Calculated properties

Within ωB97M-V//PBE0-D3(BJ), the gas-phase reaction Si(OiPr)4 + H2S → Si(OiPr)3(SH) + iPrOH (remark: not checked against measurements) is found to have a reaction enthalpy at 298 K of 62.0 kJ/mol, a Gibbs energy of reaction at 298 K and 1 bar of 48 kJ/mol, a Gibbs energy of reaction at 500 K and 1 bar of 37 kJ/mol and a Gibbs energy of reaction at 700 K and 1 bar of 25 kJ/mol.
Within r²SCAN+rVV10//rev-vdW-DF2, the surface reaction AlH₂(CH₂CHCH₂)_ads → AlH(CH₂CHCH₂)_ads + H_ads on NiAl(110), Al/Ni termination (remark: this method puts whole depositions too far uphill) is found to have a reaction energy (each species adsorbed separately) of -0.25 eV.
Within r²SCAN, substitutional F at the O site in a-InGaZnO with In:Ga:Zn = 4:1:1 (+1 charge state, F as fluoride coordinated to one Ga (1.92 Å) and two In (2.31, 2.42 Å)) (remark: a learned potential made the glass) is found to have a highest harmonic wavenumber of the defect's atoms, with the host held of 428 cm-1 and a Bader charge of that F of -0.80 e.
a stack of monoclinic HfO2(010) between W(110) electrodes with 5.6 more O per nm² (interface 2) was studied in LAK (remark: one small model of the interface; the same calculation in HSE06 failed its lab check), where its electron barrier from the Fermi level to the oxide's CBM equals 1.65 eV.
TS3 for Y–O bond cleavage in YCl₂(H₂O)-OY(OH)₂(H₂O) (Y₂O₃ cluster model) by aqueous HF₂⁻ (3 further explicit waters, etchant at 1 mol/L, a path on which the metal first binds the new group; at this point: 2 H transfers) was studied in ωB97M-V/SMD//B3LYP-D4, where its Y-O Wiberg bond order (bond to the leaving group) equals 0.27, its intrinsic atomic orbital charge on the central Y equals 1.24 e and its intrinsic atomic orbital charge on the leaving O equals -0.75 e.
Within scalar-relativistic CCSD(T), the Rb–Pd pair (neutral atoms, isolated) (lowest potential curve found, separated-atom asymptote set to zero) (remark: not checked against measurements) is found to have an interaction energy (0.45 Å apart) of 3474.0 eV, an interaction energy (0.5 Å apart) of 2493.8 eV, an interaction energy (0.6 Å apart) of 1398.2 eV, an interaction energy (0.7 Å apart) of 842.6 eV, an interaction energy (0.8 Å apart) of 517.2 eV and an interaction energy (0.9 Å apart) of 314.4 eV.
Within RPBE//rev-vdW-DF2, cyclo[C(CCH2)CCHCHCH] adsorbed on Si-terminated NiSi2(111) (remark: the same calculation in rev-vdW-DF2 missed its lab check) is found to have a formation energy (against CH4(g) and H2(g)) of 10.34 eV.
Y3Os [Pnma] (r2SCAN structure, axes c < a < b) was studied in r²SCAN + spin-orbit coupling + Boltzmann transport with a constant mean free path (remark: the same calculation in r2SCAN missed its lab check), where its ordinary weak-field Hall coefficient at 295 K (negative if electron-like) (field along a) equals -9.31 ×10⁻¹⁰ m³/C, its ordinary weak-field Hall coefficient at 295 K (negative if electron-like) (field along b) equals -15.6 ×10⁻¹⁰ m³/C, its ordinary weak-field Hall coefficient at 295 K (negative if electron-like) (field along c) equals -2.90 ×10⁻¹⁰ m³/C and its ordinary weak-field Hall coefficient at 295 K (negative if electron-like) (averaged over directions) equals -9.28 ×10⁻¹⁰ m³/C.
The etch step H2O2(g) → H2O (near the surface, with no covalent bond to it) + O (on its neighbour Si and the site's own Si), with the surface's Si-Si (the named bond) parted (the first reaction of H2O2 near the Si-Si back bond of (*Si)2SiF2; once the site has reacted with 1 HF) on (2×1)-reconstructed Si(100) carrying one H on every dimer atom (in-plane supercell area: 1.18 nm2) was studied in HSE06-D3(BJ)//r²SCAN+rVV10 with a CCSD(T) cluster correction (remark: r2SCAN+rVV10 missed its lab check on barriers; another bond may react more easily), where its activation barrier (from the adsorbed state) equals 0.90 eV, its transition-state energy (relative to the separated reactants) equals 0.61 eV, its reverse barrier equals 6.36 eV and its overall barrier (largest rise from any state to a later one) equals 0.90 eV.
the transition state of the gas-phase silylation Ta((CH3)3CN)(N(CH3)2)3 + Si2H6 → Ta((CH3)3CN)(N(CH3)2)2(SiH3) + SiH3N(CH3)2 (on the S = 0 spin surface) was studied in ωB97X-D3(BJ), where its Si-N distance (forming bond) equals 1.87 Å and its Si-N Mayer bond order (forming bond) equals 0.75.
Within B2GP-PLYP-D3(BJ)//ωB97X-D3(BJ), gaseous MoCp2Me⁺ (triplet, cation of: bis(cyclopentadienyl)(methyl)molybdenum) (remark: a ground state's spin is unsure) is found to have an electronic energy of the singlet relative to the triplet of -0.06 eV.
The reaction SiH3(NSi2H6) → SiH3* + NSi2H6* on bare W(110) (1.13 nm² cell) was studied in r²SCAN+rVV10, where its Si-N distance at the transition state (a bond that the reaction breaks) equals 2.63 Å and its lower bound on the transition state's imaginary frequency equals 157 cm-1.